Calculated properties

K3NdAs2S8 (space group C2/c) was studied in r²SCAN+rVV10, where its mean K on-site force constant equals 27 N/m, its mean Nd on-site force constant equals 132 N/m, its mean As on-site force constant equals 331 N/m and its mean S on-site force constant equals 122 N/m.

Within r²SCAN, FeAsS (space group P21/c) is found to have a mean Fe on-site force constant of 308 N/m, a mean As on-site force constant of 197 N/m and a mean S on-site force constant of 247 N/m.